formula, case, method, remark, shortest edge of the pseudocubic cell [Å], middle edge of the pseudocubic cell [Å], longest edge of the pseudocubic cell [Å]
Ti-doped monoclinic HfO2 (P21/c) with 6.25% of cation sites substituted, "lattice-matched to the polar phase's (001) plane under -3% biaxial strain, own minimum-energy orientation, cation disorder from a single Hf30Ti2O64 SQS", LDA, not checked against measurements, 4.809, 5.015, 5.323
polar orthorhombic (Pca21) ZrO2 with Gd on 6.25% of the cation sites and compensating vacancies on 1.56% of the O sites, "lattice-matched to the polar phase's (001) plane under +2% biaxial strain, own minimum-energy orientation, cation disorder from a single Zr30Gd2O63 SQS", PBEsol, not checked against measurements, 5.014, 5.178, 5.368